Simulation summary

Task: estimate the LDA result for r-TiO2 (rutile phase) ((001) film strained 25% of the way to the lattice of RhO2, space group P42/mnm) (remark: not checked against measurements).
Answer: energy of the strained cell relative to the stress-free cell 3.3 meV per formula unit, average biaxial stress (+ tensile, − compressive) -2.8 GPa and imposed biaxial strain (positive values are tensile) -0.68 %

Q: What does GGA-PBEsol give for perovskite SrTiO3:Ba (3 Ba_Sr per 4 f.u.) (lowest arrangement found, (110) film at -2% biaxial strain, space group Pmm2) (remark: not checked against measurements; for one orientation of the dopants)?
A: The energy of the strained cell relative to the stress-free cell is 45.7 meV per formula unit and the average biaxial stress (+ tensile, − compressive) is -6.7 GPa.

Q: What does GGA-PBEsol give for perovskite SrTiO3 with 1 La for Sr and 1 Al for Ti in 4 formula units (lowest arrangement found, (001) film at +2% biaxial strain, space group P1) (remark: not checked against measurements; for one orientation of the dopants)?
A: The energy of the strained cell relative to the stress-free cell is 50.3 meV per formula unit and the average biaxial stress (+ tensile, − compressive) is 5.7 GPa.

Task: estimate the LDA result for r-TiO2 (rutile phase) ((101) film at +3% biaxial strain, space group P1) (remark: not checked against measurements).
Answer: energy of the strained cell relative to the stress-free cell 61.3 meV per formula unit and average biaxial stress (+ tensile, − compressive) 9.7 GPa

Q: What does LDA give for rock-salt MgO with 4 Be for Mg in 16 formula units (one quasi-random cell, (001) film clamped to the lattice of NbN, space group P1) (remark: not checked against measurements; the rock-salt cell is far from its ideal form)?
A: The energy of the strained cell relative to the stress-free cell is 57.6 meV per formula unit, the average biaxial stress (+ tensile, − compressive) is 3.6 GPa and the imposed biaxial strain (positive values are tensile) is 5.70 %.

Q: What does GGA-PBEsol give for rutile TiO2 with 1 Ti replaced by Sn in a supercell of 8 formula units ((101) film clamped to the lattice of SnO2, space group P1) (remark: not checked against measurements; for one orientation of the dopants)?
A: The energy of the strained cell relative to the stress-free cell is 82.8 meV per formula unit, the average biaxial stress (+ tensile, − compressive) is 8.8 GPa, the in-plane strain imposed via the basal lattice parameter (positive = tensile) is 3.17 % and the film in-plane strain set through cell parameter c (positive in tension) is 7.99 %.

Q: What does r²SCAN+rVV10 give for r-TiO2 (rutile phase) ((110) film strained 50% of the way to the lattice of IrO2, space group Cmm2) (remark: not checked against measurements)?
A: The energy of the strained cell relative to the stress-free cell is 43.4 meV per formula unit, the average biaxial stress (+ tensile, − compressive) is 5.1 GPa, the in-plane strain imposed via the basal lattice parameter (positive = tensile) is -1.20 % and the film in-plane strain set through cell parameter c (positive in tension) is 3.56 %.

Task: estimate the GGA-PBEsol result for r-TiO2 (rutile phase) ((111) film clamped to the lattice of MoO2, space group C2/c) (remark: not checked against measurements).
Answer: energy of the strained cell relative to the stress-free cell 58.2 meV per formula unit, average biaxial stress (+ tensile, − compressive) 5.9 GPa, in-plane strain imposed via the basal lattice parameter (positive = tensile) 5.49 % and film in-plane strain set through cell parameter c (positive in tension) -5.65 %

Task: estimate the r²SCAN+rVV10 result for the perovskite polymorph of LaScO3 ((001) film at -3% biaxial strain, space group P21/m) (remark: not checked against measurements).
Answer: energy of the strained cell relative to the stress-free cell 117.8 meV per formula unit and average biaxial stress (+ tensile, − compressive) -9.8 GPa

Task: estimate the r²SCAN+rVV10 result for Ruddlesden-Popper Sr5Ti4O13 ((001) film at -2% biaxial strain, space group Ccce) (remark: not checked against measurements).
Answer: energy of the strained cell relative to the stress-free cell 226.5 meV per formula unit and average biaxial stress (+ tensile, − compressive) -6.8 GPa

Task: estimate the r²SCAN+rVV10 result for the perovskite polymorph of SrTiO3 ((110) film clamped to the lattice of SrVO3, space group Imm2) (remark: not checked against measurements).
Answer: energy of the strained cell relative to the stress-free cell 52.9 meV per formula unit, average biaxial stress (+ tensile, − compressive) -7.7 GPa and imposed biaxial strain (positive values are tensile) -2.03 %

Q: What does r²SCAN+rVV10 give for r-TiO2 (rutile phase) ((111) film clamped to the lattice of WO2, space group C2/c) (remark: not checked against measurements)?
A: The energy of the strained cell relative to the stress-free cell is 95.9 meV per formula unit, the average biaxial stress (+ tensile, − compressive) is 7.7 GPa, the in-plane strain imposed via the basal lattice parameter (positive = tensile) is 6.62 % and the film in-plane strain set through cell parameter c (positive in tension) is -6.06 %.